Calculated properties

We ran HISS on a regular Si-N bond near the interface of nitrided SiO2 on 4H-SiC(11-20) (0.8 Å into the 4H-SiC from interface 1, total charge 0, reaction: among the atoms of Si-N + H2O, a step that breaks Si-O and O-H and forms Si-O, Si-O and N-H) (remark: one path at one site in one model; a more direct path may be much lower; not checked against measurements) and found that its transition-state energy, E_TS, with the bare neutral site and H2O in the gas phase as the energy zero is 2.09 eV. When the point defect Co_{i} in zinc-blende SeZn (F-43m, #216) (in the growth that favours it most, with chemical potentials relative to the elements of 0 eV for Co) is calculated with r²SCAN with HSE06 band edges (remark: a lower state may be missing; not checked against measurements), the formation energy at the VBM for charge state +2 is 0.10 eV, the formation energy at the VBM for charge state +1 is 0.51 eV, the formation energy at the VBM for charge state -1 is 5.79 eV and the defect formation energy E^f for a mid-gap Fermi level is 1.72 eV. When the reaction La* + 3 Cl* + 2 iPrOH(g) → La vacancy + LaCl(OiPr)2(g) + 2 HCl(g) at a top La atom (originally bonded to 8 Cl) on LaCl3(10-10) (1.96 nm² cell) is calculated with HSE06-D3(BJ)//r²SCAN+rVV10 (remark: r2SCAN+rVV10 missed its lab check on which materials etch), the total reaction energy per atom removed is 6.13 eV. We ran ωB97M-V//ωB97X-D3(BJ) on the gas-phase dissociative electron attachment e⁻ + InMe(SiH3) → In(SiH3) + CH3⁻ (remark: not checked against measurements) and found that its thermochemical threshold at 0 K is 1.23 eV. When a vacuum-separated Hf0.5Zr0.5O2 (001) slab containing 6 cation planes and constructed from the non-centrosymmetric orthorhombic structure (space group Pca2_1) (polar axis c, Hf and Zr in alternate planes, with 2 HCl taken up on each face per 26 Å² cell, faces named by its polarization as cut) is calculated with one-shot HSE06 on r²SCAN+rVV10 orbitals and geometries (remark: not checked against measurements; the film left that phase as it relaxed, and what it became depends on the search), the surface excess energy per unit area relative to the parent crystal and gaseous HCl at 0 K, averaged over both sides is -0.066 J/m^2 and the relative energy ΔE taking the bulk m-phase (P21/c) and isolated HCl at 0 K as zero is 48.6 meV per cation. We ran HSE06 on the point defect Li_{Cd} in wurtzite CdS (P6_3mc, #186) (remark: not checked against measurements) and found that its (+/-) thermodynamic transition level above the valence band edge is 0.38 eV and its (+/-) thermodynamic transition level below the conduction band edge is 1.85 eV. We ran r²SCAN+rVV10 on a vacuum-separated ZrO2 (011) slab containing 8 cation planes and constructed from the non-centrosymmetric orthorhombic structure (space group Pca2_1) (polar axis c, with 1 × (F⁻ added on the positive face and H⁺ added on the negative face) per 38 Å² cell) (remark: not checked against measurements; rough, as the bare film leaves this phase) and found that its HF uptake energy of the bare film, normalised to the number of charge pairs placed on its faces (negative if favourable) is -1.668 eV. We ran transition-state theory on r²SCAN+rVV10 on the reaction NH2* + imidazole → N2C3H3* + NH3 on a-Si3N4 with 4.3 NH2/nm² and 4.3 NH/nm² (1.16 nm² cell, gas at 10 Pa) (remark: this method missed its lab check on sticking probabilities; its edge-sharing tetrahedra may be unusually reactive; one patch of a glass that a learned potential made; other bonds change too; the slab has a lower form; with estimated vibrations) and found that its Arrhenius activation energy of the surface reaction starting from the adsorbed state at 250 °C is 1.70 eV, its log10(A / s⁻¹) for the reaction from the adsorbed state at 250 °C is 12.3, its log10[k(250 °C)/s⁻¹] for the adsorbed precursor state reacting is -4.0, its common logarithm of the rate coefficient for the reverse process (per second) at 250 °C is 0.1 and its log10 γ (γ = reaction probability per collision) at 250 °C is -13.0. When one H2 molecule in InGaZnO4 in the amorphous state (at one cell's bottleneck, in a ring of 3 Ga, 1 In and 4 O atoms, centred 1.88 Å from the nearest atom of the undisturbed glass, closest contact H to O 1.95 Å) is calculated with r²SCAN+rVV10 (remark: a learned potential made the glass; for the intact gas, which may also react with the glass), the diffusion jump length λ is 4.4 Å, the max. net displacement of a matrix atom in the diffusion jump is 0.3 Å, the E_m of that single hop from its higher-energy site (coarser settings) is 0.79 eV and the single-hop migration barrier from the deeper site (coarser settings) is 1.75 eV. When Re on W's site beside an adatom of H in free-standing monolayer 2H-WSe2 is calculated with dielectric-dependent range-separated hybrid r²SCAN (remark: the same atoms are lower as another defect; such values missed their lab check), the (2+/+) thermodynamic transition level above the valence band edge is 0.12 eV, the (2+/+) thermodynamic transition level below the conduction band edge is 2.46 eV, the ε(+2/+1) vs. vacuum is -5.65 eV, the (+/0) thermodynamic transition level above the valence band edge is 0.69 eV, the (+/0) thermodynamic transition level below the conduction band edge is 1.88 eV and the ε(+1/0) vs. vacuum is -5.07 eV. When BN* → B* + N* on Si-terminated CoSi2(111) is calculated with harmonic transition-state theory on r²SCAN+rVV10//rev-vdW-DF2 (remark: the same calculation in rev-vdW-DF2 missed its lab check on barriers; the surface itself rearranges; the saddle has no imaginary mode on a rigid slab), the log10 k_b (s⁻¹ per site, unit coverages) at 300 °C is 6.5. When the point defect Fe_{Ga} in monoclinic Ga2O3 (charge +1, spin 2, on the Ga site with 6 O at a mean 2.00 Å, about C1 symmetry, nucleus: Ga with 4 O at 1.82 to 1.90 Å, 3.32 Å from the atom with the most spin) is calculated with HSE06 (remark: the ground state is unsure; the isotropic part lacks core polarization), the ⁶⁹Ga isotropic hyperfine coupling is 8.56 MHz and the anisotropic part (A∥ − a_iso)/2 of the ⁶⁹Ga hyperfine interaction is 0.86 MHz. When AlN in the wurtzite structure ((0001) film at -3% biaxial strain, uniform polarization reversal through the layered hexagonal structure) is calculated with RPA@r²SCAN on r²SCAN+rVV10 geometries (remark: not checked against measurements), the polarisation switching barrier is 699.9 meV per formula unit. When a suspended 1 nm diameter [100]-oriented nanowire of tetragonal Al2Cu (I4/mcm, #140) (33 atoms per repeat, as Al22Cu11) is calculated with r2SCAN (remark: this method missed its lab check on elements' work functions; partly reconstructed from the ideal cut), the WF is 4.50 eV. When an ordered monolayer of the phosphonic acid C8H19O3P (R-PO(OH)2 → RPO3H* + ½ H2, R = octyl) on pristine Cu(100) (4.51 molecules per nm², 2 per cell) is calculated with BEEF-vdW on rev-vdW-DF2 geometries (remark: not checked against measurements), the energy change per molecule on reaction of the gas with the uncoated surface (negative if energy is released) is -1.75 eV and the work function Φ of the uncoated substrate is 4.73 eV. We ran r2SCAN on B2 NiAl (Pm-3m) (remark: not checked against measurements) and found that its product of bulk resistivity and electron mean free path, ρ₀λ, for constant mean free path is 7.29 ×10⁻¹⁶ Ω m². When a Zn atom (bonded to 4 O; 2.92 Å from the defect) at an O vacancy holding two H (charge +2; as one H on metal and a hydroxyl; the missing O was bonded to 4 Zn; nearest metals Zn at 2.1 Å, Zn at 2.2 Å, Zn at 2.3 Å, Zn at 2.8 Å and Zn at 3.7 Å) in amorphous Ga-Zn-O with Ga:Zn = 1:5 is calculated with r2SCAN (remark: not checked against measurements; a learned potential made the glass; without the cell's charged background, about 0.2 eV higher per unit of positive charge; with the core hole its sign may differ), the Zn 1s binding energy shift without final-state effects, relative to the Zn average in the defect-free film is -0.13 eV and the Zn 1s binding energy shift in the initial-state approximation, relative to the same atom without the defect is 0.33 eV. We ran RPBE-D3//r²SCAN+rVV10 on H2S adsorbed on α-quartz SiO2(0001) with 9.7 F per nm² (coverage 0.70 per nm², intact) (remark: not checked against measurements) and found that its ΔE_ads (negative means binding) is -0.17 eV. We ran PBEsol on a free-standing (11-20) slab, 0.49 nm thick, of hexagonal Co (P6_3/mmc, #194) (4 atomic layers, 300 K, current along [1-100]) (remark: not checked against measurements) and found that its ballistic electrical conductance per unit transverse length is 7.28 G₀/nm, its ballistic conductance normalised to cross-sectional area is 1.15 ×10¹⁵ S/m², its ballistic conductance per area normalized to the bulk value is 1.06, its conductivity normalised by its bulk value at the same constant τ is 1.06 and its ratio of majority-spin to total ballistic conductance is 49 %. When a single Ir_ad on Si(111) with all top-layer Si atoms singly F-terminated is calculated with HSE06//r²SCAN+rVV10 (remark: the same calculation in r2SCAN+rVV10 missed its lab check on barriers; it lies within the top layers, so is no ordinary adatom; may depend on the cell and k-mesh; an idealized termination), the hopping diffusion barrier E_hop along the lowest-barrier direction is 1.972 eV. When the gas-phase reaction SiF3(OMe) → SiHF3 + HCHO is calculated with transition-state theory on ωB97M(2)//PBE0-D3(BJ) (remark: not checked against measurements), the log10 of the first-order rate coefficient at the high-pressure limit, in s⁻¹, at 200 °C is -25.1, the log10 of the first-order rate coefficient at the high-pressure limit, in s⁻¹, at 300 °C is -18.5 and the log10 of the first-order rate coefficient at the high-pressure limit, in s⁻¹, at 400 °C is -13.8. When the third transition state in the aqueous cleavage of the Si-N bond of Si(NH2)3-NH2 (a cluster model of silicon nitride) by acid hydrolysis with H3O⁺ (3 further explicit waters, etchant at 1 mol/L, associative path; at this point: Si-N breaks) is calculated with ωB97M-V/SMD//B3LYP-D4, the WBI(Si–N_leaving) is 0.05, the net atomic charge of the silicon centre from intrinsic atomic orbitals is 1.82 e and the IAO partial charge of the leaving nitrogen atom is -0.87 e. We ran r²SCAN+rVV10 on the reaction AlCl3(g) + NH2* → NH(AlCl2)* + HCl(g) (exchange with a surface group; the two bonds swap partners) at a surface Ga atom on otherwise clean GaN(10-10) (a neighbouring N bears H, 1.32 nm² cell) (remark: not checked against measurements) and found that its E_ads of the unreacted molecule (negative = bound) is -3.13 eV and its reaction energy from separated reactants to separated products is -1.35 eV. We ran detailed balance with unit sticking on RPBE//rev-vdW-DF2 on Al(C2H5)Cl2* on Al-terminated Al3Ti(110) (remark: the same calculation in rev-vdW-DF2 missed its lab check on binding energies) and found that its log10(k_des/s⁻¹) at 200 °C is 9.0, its log10(k_des/s⁻¹) at 300 °C is 10.5 and its log10(k_des/s⁻¹) at 400 °C is 11.5. When freestanding monolayer h-BN with W substituted at the N site is calculated with rev-vdW-DF2 (remark: depends on the cell's size; not checked against measurements), the formation energy when neutral (from bcc W and N2 gas) is 11.35 eV. When a free-standing (110) slab, 1.81 nm thick, of tetragonal MoSi2 (I4/mmm, #139) (8 atomic layers, with 5.6 F atoms/nm² adsorbed in an ordered layer on the top face, 300 K, current along [1-10]) is calculated with PBEsol on rescaled r²SCAN geometries (remark: not checked against measurements), the ballistic electrical conductance per unit width with a rigid -0.2 eV shift of the Fermi level is 8.29 G₀/nm, the ballistic electrical conductance per unit width with a rigid -0.1 eV shift of the Fermi level is 6.71 G₀/nm, the ballistic electrical conductance per unit width with a rigid +0.1 eV shift of the Fermi level is 6.36 G₀/nm and the ballistic electrical conductance per unit width with a rigid +0.2 eV shift of the Fermi level is 6.81 G₀/nm. We ran DD-PBE0 on self-trapped holes (a peroxide at charge +2) in amorphous In-Zn oxide (In:Zn = 1:1) (on atoms within a few Å of an O site at the top of the valence band, originally bonded to Zn at 1.90 Å, Zn at 1.92 Å, In at 2.13 Å) (remark: a learned potential made the glass; not checked against measurements, and a related check on crystals missed; a single hole may be bound too weakly; one site in one model; includes a lasting rearrangement of the glass) and found that its (2+/+) thermodynamic transition level below the conduction band edge is 1.09 eV and its (2+/+) thermodynamic transition level above the valence band edge is 1.53 eV. When an In atom (bonded to 5 O; 3.48 Å from the defect) at an O vacancy (charge +2; the missing O was bonded to 3 In and 1 Ga; nearest metals Ga at 2.1 Å, In at 2.5 Å, In at 2.5 Å, In at 2.6 Å and Zn at 2.8 Å) in amorphous In-Ga-Zn oxide (In:Ga:Zn = 4:1:1) is calculated with HSE06 on r²SCAN geometries (remark: such values missed their lab check, which had only other elements; a learned potential made the glass; the sign means little, as η is near 1), the indium-115 quadrupolar coupling C_Q is -205 MHz. We ran r²SCAN+rVV10 on the reaction [C4H9S]* + Ru(EtCp)2 → EtCp* + [C4H9S]Ru(EtCp) (Ru(EtCp)2 = bis(ethylcyclopentadienyl)ruthenium) at a full inhibitor layer of butanethiol (bound by BuSH + OH* → C4H9S* + H2O; 3.3 per nm²), less one molecule per cell, on a-HfO2 with an OH site density of 6.7 sites/nm² (1.19 nm² cell) (remark: not checked against measurements; a lower path may exist; from a constrained structure, not a true saddle; one patch of a glass that a learned potential made; the constraint may raise the top; the true top may be higher) and found that its transition-state energy relative to the separated reactants is 2.85 eV and its activation barrier from the adsorbed state is 3.91 eV. We ran r2SCAN on a Zn atom (bonded to 4 O; 3.85 Å from the defect) at an O vacancy (charge 0; the missing O was bonded to 2 In and 2 Ga; nearest metals In at 2.1 Å, In at 2.1 Å, Ga at 2.1 Å, Ga at 2.4 Å and In at 3.5 Å) in amorphous In-Ga-Zn oxide (In:Ga:Zn = 3:2:1) (remark: not checked against measurements; a learned potential made the glass; with the core hole its sign may differ) and found that its Zn 1s binding energy shift without final-state effects, relative to the Zn average in the defect-free film is 0.32 eV and its Zn 1s binding energy shift in the initial-state approximation, relative to the same atom without the defect is 0.07 eV. When the gas-phase ion-pair formation e⁻ + TiCpCl3 → TiCpCl2⁺ + Cl⁻ + e⁻ is calculated with ωB97M-V//ωB97X-D3(BJ) (remark: not checked against measurements), the thermochemical threshold at 0 K is 7.70 eV. When Ge in place of one Si atom 1.4 Å below the Si-terminated MnP-type RhSi(011) surface (axes b < a < c) is calculated with BEEF-vdW on rescaled rev-vdW-DF2 geometries (remark: the same calculation in rev-vdW-DF2 missed its lab check on pure metals), the substitution energy E_sub (Ge on the Si site, elemental solid reference states) is 0.62 eV and the energy change on moving the impurity to this site from an equivalent site 4.2 Å below the surface is -0.04 eV.